K2CeSi6O15 [C2/c]
functional: r2SCAN meta-GGA
effective hole mass along a direction tilted 4° from the normal to the a–b plane: 4.8 m_0
hole band mass in a direction inclined at 4° to [100]: 13 m_0
hole effective mass along b: 37 m_0

CoIrTi2 [P4/mmm]
functional: r2SCAN meta-GGA
E_f: -0.72 eV atom⁻¹

BaTe3V [Cmc21]
functional: r2SCAN+rVV10
tellurium 5p occupation number per atom: 4.7
DOS-weighted average of E − EF over occupied Te 5p states: -2.60 eV

CrHfMo [Imma]
functional: r2SCAN meta-GGA
modulus of the molybdenum nuclear quadrupole coupling e²Qq/h: 2.67 MHz
position of the highest-frequency peak in the molybdenum NQR spectrum: 0.762 MHz
electric field gradient Vzz at Cr: 1.99 ×10²¹ V/m²
Cr-site field-gradient asymmetry parameter: 0.59
modulus of the chromium nuclear quadrupole coupling e²Qq/h: 7.20 MHz
position of the highest-frequency peak in the chromium NQR spectrum: 3.81 MHz